Simulation summary

- NaCa2BiO5 (space group Immm): PBEsol (remark: doubtful: two programs disagree under PBEsol) hole mass (harmonic mean over directions) 2.027 m_e
- K2BaSiSe4 (space group I-42m): rSCAN hole mass (harmonic mean over directions) 1.069 m_e
- ordered AlP0.625Sb0.375 (space group Amm2): PBEsol hole mass (harmonic mean over directions) 0.342 m_e, shear modulus (Hill average) 37.39 GPa, Young's modulus (Hill average) 95.55 GPa, Poisson's ratio (Hill average) 0.278, Vickers hardness (empirical estimate) 5.647 GPa
- BaMg2P2O8 (space group P-3), -3% (0001) biaxial strain: rSCAN (remark: doubtful) hole mass (harmonic mean over directions) 8.390 m_e
- C6H6N2O2Te (space group P-1): r2SCAN+D3(BJ) hole mass (harmonic mean over directions) 2.172 m_e
- MgTiCl6 (space group P3): PBEsol hole mass (harmonic mean over directions) 1.636 m_e, energy relative to the R-3 order 21.64 meV/atom
- orthorhombic potassium metaaluminate, ε_biax = +1.6% in the (001) plane, all other strains zero: r2SCAN (remark: doubtful) hole mass (harmonic mean over directions) 3.667 m_e
- ZrO2 (zirconium oxide) (space group P3121): AM05+U (remark: doubtful) hole mass (harmonic mean over directions) 2.199 m_e
- AuCl3 (auric chloride) (space group P21/c), pressurized to 8 GPa: rev-vdW-DF2 hole mass (harmonic mean over directions) 0.991 m_e
- Ge2S3H2 (space group R-3), +1.5% (0001) biaxial strain: r2SCAN+D3(BJ) (remark: doubtful: two programs disagree under rev-vdW-DF2) hole mass (harmonic mean over directions) 7.579 m_e
- Pb2HgS2Cl2 (space group C2/m), ε_biax = +3% in the (001) plane, all other strains zero: r2SCAN hole mass (harmonic mean over directions) 1.787 m_e, energy relative to the unstrained cell 9.920 meV/atom, mean in-plane stress, positive in tension 1.768 GPa
- PtSeO4 (space group Cmcm), at 7.5 GPa: r2SCAN hole mass (harmonic mean over directions) 2.031 m_e